LDA+SOC predicts that Rn (Im-3m) (at 6 GPa) has a calculated band-gap energy of 3.2 eV.